Within r2SCAN+rVV10, a film of CuAu-I-type MnPt(101) on TiO2(100) [P42/mnm] (remark: this method failed a lab check: work of separation) is found to have a work of separation (WoS) of 1.35 J/m2.

a BePd/ZnO(0001) Schottky junction was studied in r2SCAN with HSE06 band edges (remark: this method failed its lab check), where its Φ_Bn equals -0.77 eV and its Φ_Bp equals 3.27 eV.